A (100) slab of Co2 Rh1 (P4/nmm, tetragonal) (3.9-Å-thick slab) was studied in r²SCAN, where its work function Φ equals 4.32 eV.